Computed values

atomic argon (one atom) on free-standing perfect graphene, in the van der Waals well | r2SCAN+rVV10 | distance from the midplane of the sheet: 3.32 Å | net Bader charge of argon: 0.00 e | closest Ar···C contact distance between guest and sheet: 3.54 Å | maximum atomic displacement in the sheet: 0.02 Å | M_tot (spin): 0.00 μ_B
Al adatom on freestanding h-BN monolayer with a B vacancy, biaxially stretched by 2%, relaxed adsorption geometry | r2SCAN+rVV10 (remark: this method missed its lab check) | distance from the sheet's mid-plane: 0.13 Å
single Rh atom on freestanding graphene containing a C monovacancy at 2% biaxial tension, relaxed adsorption geometry | r2SCAN+rVV10 (remark: this method missed its lab check) | distance from the sheet's mid-plane: 1.13 Å
single Cu atom on freestanding graphene containing a 21.8° tilt grain boundary composed of 5-7 rings, relaxed adsorption geometry | r2SCAN+rVV10 (remark: this method missed its lab check) | distance from the sheet's mid-plane: 2.06 Å
one Cu atom on free-standing monolayer 1H-TaS2 with two S vacancies, one in each face and as close as they can be, at the transition state for passing through | rev-vdW-DF2 | distance from the sheet's mid-plane: 0.00 Å | net Bader charge of Cu: -0.50 e | local magnetic moment on the Cu atom from Hirshfeld partitioning: 0.00 μ_B | total spin moment of the cell: 0 μ_B | closest Cu–Ta distance: 2.42 Å | energy cost of deforming the sheet: 0.82 eV
one Mo atom on a perfect, vacancy-free 1H-WS₂ ML sheet (freestanding), transition state for permeation through the layer | r2SCAN+rVV10 | distance from the sheet's mid-plane: 0.06 Å | net Bader charge of Mo: 1.00 e | local magnetic moment on the Mo atom from Hirshfeld partitioning: 0.00 μ_B | total spin moment of the cell: 0 μ_B | closest Mo–S distance: 2.37 Å | closest Mo–W distance: 2.44 Å
isolated bismuth atom on a free-standing hexagonal BN monolayer with a divacancy, transition state for permeation through the layer | r2SCAN+rVV10 | distance from the sheet's mid-plane: 0.00 Å | net Bader charge of Bi: 0.83 e | local magnetic moment on the Bi atom from Hirshfeld partitioning: 0.46 μ_B | total spin moment of the cell: 1 μ_B | closest Bi–N distance: 2.13 Å | closest Bi–B distance: 2.17 Å
lone Ni adatom on a suspended h-BN sheet, one layer thick, with a tetravacancy of one N and its three neighbours, its 6 edge atoms each saturated with one H, transition state for permeation through the layer | r2SCAN+rVV10 | distance from the sheet's mid-plane: 1.50 Å | net Bader charge of Ni: 0.08 e | local magnetic moment on the Ni atom from Hirshfeld partitioning: 1.65 μ_B | total spin moment of the cell: 2 μ_B | closest Ni–H distance: 1.76 Å | closest Ni–N distance: 1.92 Å